Calculated properties

formula	symmetry	case	method	remark	result
free-standing (-101) slab of monoclinic (P21/c) HfO<sub>2</sub> with 8 cation layers	-	bare	PBEsol on r²SCAN+rVV10 geometries	not checked against measurements	surface energy per unit area (mean of both faces) 1.50 J m⁻²; energy with respect to the bulk monoclinic (P21/c) phase 404.7 meV per cation; magnitude of the vacuum-level offset between the two faces 0.01 eV
a free-standing (001) film of 6 cation layers cut from monoclinic (P21/c) Hf0.5Zr0.5O2	-	Hf and Zr in alternate planes, bare	PBEsol on r²SCAN+rVV10 geometries	not checked against measurements	surface energy per unit area (mean of both faces) 1.62 J m⁻²; energy with respect to the bulk monoclinic (P21/c) phase 448.2 meV per cation; bulk energy of the parent phase with respect to monoclinic P21/c bulk 0.1 meV per cation; magnitude of the vacuum-level offset between the two faces 0.10 eV
unsupported (112) thin film of I41/amd anatase TiO<sub>2</sub> with a thickness of 6 metal-atom layers	-	at +2% biaxial strain, bare	one-shot HSE06 on r²SCAN+rVV10 orbitals and geometries	not checked against measurements	surface energy per unit area (mean of both faces, relative to the equally strained crystal) 0.79 J m⁻²
free-standing (0001) film of 4 cation layers cut from layered hexagonal (P63/mmc) AlN	-	indexed on a 3.3 × 3.3 × 4.1 Å cell, bare	HSE06 on r²SCAN+rVV10 geometries	not checked against measurements	surface energy per unit area (mean of both faces) 0.89 J m⁻²; ΔE vs. bulk WZ (P63mc) 486.4 meV per cation; energy of the crystal that it was cut from relative to the bulk wurtzite (P63mc) phase 227.8 meV per cation; magnitude of the vacuum-level offset between the two faces 0.00 eV
cubic MgO (110) slab model (rock salt, Fm-3m, 10 cation layers, no substrate)	-	2×2 cell, with 1 NH3 taken up on each face per 50 Å² cell	r²SCAN on r²SCAN+rVV10 geometries	not checked against measurements	surface energy per unit area (mean of both faces, relative to the crystal and free NH3 at 0 K) 1.91 J m⁻²; energy relative to the bulk rock salt (Fm-3m) phase and free NH3 at 0 K 295.1 meV per cation; integral adsorption energy per NH<sub>3</sub>, starting from the uncovered film (negative for exothermic uptake) -1.891 eV
Pca2_1 ZrO<sub>2</sub> (110) slab in vacuum (10 cation layers)	-	polar axis c, bare	r²SCAN on r²SCAN+rVV10 geometries	not checked against measurements	surface energy per unit area (mean of both faces) 1.66 J m⁻²; energy with respect to the bulk monoclinic (P21/c) phase 434.2 meV per cation; bulk energy of the parent phase with respect to monoclinic P21/c bulk 50.0 meV per cation; magnitude of the vacuum-level offset between the two faces 0.00 eV
(100) slab in vacuum with 6 cation layers cleaved from bulk θ-Al<sub>2</sub>O<sub>3</sub> (space group C2/m)	-	indexed on a 11.8 × 2.9 × 5.6 Å cell, 2×1 cell, with 1 × (O added as a peroxide) on each face per 33 Å² cell	r²SCAN on r²SCAN+rVV10 geometries	not checked against measurements	surface energy per unit area (mean of both faces, relative to the crystal and free O2 at 0 K) 1.33 J m⁻²; total energy referenced to the bulk alpha phase (corundum structure, R-3c) and isolated O<sub>2</sub> molecules (T = 0 K) 280.8 meV per cation; energy of the crystal that it was cut from relative to the bulk α (corundum, R-3c) phase 54.6 meV per cation; ΔE<sub>rxn</sub> for bare film + O<sub>2</sub> → surface peroxide, per O added (negative if exothermic) 1.094 eV; magnitude of the vacuum-level offset between the two faces 0.00 eV
a free-standing (0001) film of 4 cation layers cut from layered hexagonal (P63/mmc) GaN	-	indexed on a 3.3 × 3.3 × 4.7 Å cell, bare	one-shot HSE06 on r²SCAN+rVV10 orbitals and geometries	not checked against measurements	surface energy per unit area (mean of both faces) 0.32 J m⁻²; ΔE vs. bulk WZ (P63mc) 588.8 meV per cation; energy of the crystal that it was cut from relative to the bulk wurtzite (P63mc) phase 494.8 meV per cation
cubic NiAl(100) surface	Pm-3m, cubic	outer planes as cut: Al/Ni/Al/Ni at depths of 0.0/1.4/2.9/4.3 Å	rev-vdW-DF2	not checked against measurements	surface energy per unit area (at mid-range chemical potentials) 2.21 J m⁻²; surface energy per unit area (Al-poor limit) 2.46 J m⁻²; surface energy per unit area (Al-rich limit) 1.96 J m⁻²